cubic Zr3HfS8 [P-43m] / PBE (remark: doubtful: it includes the strain energy of another functional's geometry) / ΔH_f: -1.35 eV atom⁻¹
Pt3NiTe4 [R3m] / LDA / ΔH_f: -0.16 eV atom⁻¹
monoclinic Al3Ga2InAs6 [Cm] / PBEsol / ΔH_f: -0.34 eV atom⁻¹
AgCu3Ru2S6 [C2/m] / PET-OMAD-S (machine-learned potential) / ΔH_f: -0.12 eV atom⁻¹